Relaxed structures from a DFT study of the gas-phase protolysis NbH3F2 + H2 → NbH4F + HF

They can include metastable forms and fragments. Learned potentials proposed many of the starting structures.

The reactants' complex (2 F, 5 H and 1 Nb atoms, singlet), relaxed in ωB97X-D3(BJ):
8
pbc="F F F"
Nb -0.305 0.133 -0.302
F -1.446 0.251 1.154
F 0.362 -1.251 -1.338
H -1.379 0.795 -1.48
H 1.109 0.989 0.21
H 0.046 1.661 -0.967
H 1.066 -1.008 1.382
H 0.547 -1.57 1.341
